At the DFT-r2SCAN level, GaNi6Zr2 (No. 164) shows a small-sphere absorption in water over the 400–700 nm range of 14 μm²/μm³ and a small-sphere absorption in water over the 700–1350 nm range of 4.0 μm²/μm³.
At the DFT-r2SCAN level, PtMgCa4 (No. 216) shows a small-sphere absorption in water over the 400–700 nm range of 50 μm²/μm³ and a small-sphere absorption in water over the 700–1350 nm range of 6.1 μm²/μm³.
At the DFT-r2SCAN level, Ir3Te2Se4 (No. 12) shows a small-sphere absorption in water over the 400–700 nm range of 8.1 μm²/μm³ and a small-sphere absorption in water over the 700–1350 nm range of 3.4 μm²/μm³.
According to DFT-r2SCAN, ordered Hf0.5Zr1.5Bi (No. 65) has a small-sphere absorption in water over the 400–700 nm range of 14 μm²/μm³ and a small-sphere absorption in water over the 700–1350 nm range of 4.7 μm²/μm³.
At the DFT-r2SCAN level, PtRhTiMg (No. 216) shows a small-sphere absorption in water over the 400–700 nm range of 13 μm²/μm³ and a small-sphere absorption in water over the 700–1350 nm range of 7.1 μm²/μm³.
According to DFT-r2SCAN, Sc3RuZn2 (Cmmm) has a small-sphere absorption in water over the 400–700 nm range of 15 μm²/μm³ and a small-sphere absorption in water over the 700–1350 nm range of 7.9 μm²/μm³.
At the DFT-r2SCAN level, Zn6IrMg2 (No. 136) shows a small-sphere absorption in water over the 400–700 nm range of 14 μm²/μm³ and a small-sphere absorption in water over the 700–1350 nm range of 3.3 μm²/μm³.
According to DFT-r2SCAN, Sn6Ni5Mg4 (No. 160) has a small-sphere absorption in water over the 400–700 nm range of 21 μm²/μm³ and a small-sphere absorption in water over the 700–1350 nm range of 7.0 μm²/μm³.
At the DFT-r2SCAN level, ScY2LaS4 (No. 10) shows a small-sphere absorption in water over the 400–700 nm range of 57 μm²/μm³ and a small-sphere absorption in water over the 700–1350 nm range of 4.8 μm²/μm³.
At the DFT-r2SCAN level, Ag3OF (No. 12) shows a small-sphere absorption in water over the 400–700 nm range of 9.9 μm²/μm³ and a small-sphere absorption in water over the 700–1350 nm range of 2.9 μm²/μm³.
According to DFT-r2SCAN, IrRhCo6 (No. 187) has a small-sphere absorption in water over the 400–700 nm range of 8.8 μm²/μm³ and a small-sphere absorption in water over the 700–1350 nm range of 3.2 μm²/μm³.
According to DFT-r2SCAN, Al3Cu3Zr2Hf (No. 38) has a small-sphere absorption in water over the 400–700 nm range of 14 μm²/μm³ and a small-sphere absorption in water over the 700–1350 nm range of 4.3 μm²/μm³.